formula & space group & theory & result \\
\hline
Li₅AgNb₄O₈ & R3̄m, No. 166 & DFT (r2SCAN) & ΔHf -2.32 eV/atom \\
CsMoBr₃ & C2/c, No. 15 & r2SCAN+U+rVV10 & mean atomic volume 34.0 Å³/atom \\
Ga₂HfS₄ & P3̄m1, No. 164 & r2SCAN+rVV10 & ΔHf -1.22 eV/atom \\
SbSI₃Cl₆ & R3̄m, No. 166 & r2SCAN+D4 & mass per unit volume 3.49 g/cm^3; signed distance to the hull of all other phases (positive above) 144 meV atom⁻¹ \\
La4BiO4Cl & Cmmm & r2SCAN+rVV10 & ΔHf -3.24 eV/atom \\
Tl₂AgBiF₆ & P2₁/c, No. 14 & DFT (r2SCAN) & mass per unit volume 7.35 g/cm^3; signed distance to the hull of all other phases (positive above) 61 meV atom⁻¹; cohesive energy 3.46 eV/atom \\
TiCrP & P-62m & DFT (r2SCAN) & shear modulus μ 132.9 GPa; modulus of elasticity in tension 329 GPa \\
Ca₂CrF₆ & Imma, No. 74 & DFT (PBE) & mean atomic volume 14.3 Å³/atom \\